DFT results

Q: What does r²SCAN give for BaAl2Si2 in Pnma?
A: The enthalpy of formation is -0.37 eV/atom.